{"formula": "LuY2N3", "sg": "No. 44", "xc": "PBEsol", "transverse speed of sound in a polycrystal [km/s]": 2.322, "elastic Debye temperature [K]": 301.4}
{"formula": "CsKNaAu3Bi2", "sg": "No. 160", "xc": "PET-OMAD-S (machine-learned potential)", "transverse speed of sound in a polycrystal [km/s]": 1.016, "elastic Debye temperature [K]": 108.6}